hexagonal BaCuNiSi in P63mc | PET-OMat-S (machine-learned potential) (remark: without LO-TO splitting) | highest zone-center phonon frequency 323 cm-1
LaOsSi3 in I4mm, -2% biaxial strain in the (001) plane | PET-OMat-S (machine-learned potential) (remark: without LO-TO splitting) | highest zone-center phonon frequency 401 cm-1